Simulation summary

| crystal | symmetry | case | theory | remark | calculated smallest direct gap [eV] |
|---|---|---|---|---|---|
| NbPo2H | R3m | nanosheet, 2-layer | HSE06+D3 | - | 1.871 |
| Hg3S2Se | Cmc21 | - | DFT-HSE06 | - | 0.270 |
| monoclinic AlNbO4 | C2/m | (110) surface, 7.2 Å film | DFT-HSE06 | - | 5.424 |
| RbK2P | Fm-3m | (110) surface, 8.4 Å film | DFT-HSE06 | - | 0.580 |
| CsClF6 | R-3m | (11-20) slab, 14.3 Å thin film | DFT-HSE06 | - | 4.104 |
| LiSnBr3 | P21/m | - | MS-PBEl | - | 3.008 |
| NaBH3 | P-1 | - | DFT-HSE06 | - | 6.040 |
| RbKBi2O4 | C2 | (100) slab, 16.3 Å thin film | DFT-HSE06 | - | 3.020 |
| Ag2TlAsS4 | I222 | (010) surface, 13.6 Å film | SCAN+rVV10 | doubtful: the cells may differ in a second way, such as a distortion that only some of them made, so their differences needn't come from the stated change | 1.451 |
| InAlAsSb | P3m1 | - | DFT-HSE06 | - | 0.364 |
| Cs2HgClBr3 | Immm | - | DFT-HSE06 | - | 3.288 |
| SrSn2Te3 | C2/m | (010) surface, 20.5 Å film | r2SCAN+SOC | - | 0.296 |
| RbTlAu2I4 | I222 | (001) surface, 4.3 Å film | HISS+SOC | - | 3.914 |
| AlB3P2As2 | P3m1 | (11-20) slab, 5.1 Å thin film | vdW-DF | doubtful: the gap is so narrow that the bands may be crossed or inverted | 0.163 |
| C2N2H5Cl | Cmc21 | nanosheet, 2-layer | r2SCAN+D3(BJ) | - | 4.781 |
| AlCl3 | R-3 | nanosheet, 3-layer | HSE06+D3 | - | 7.057 |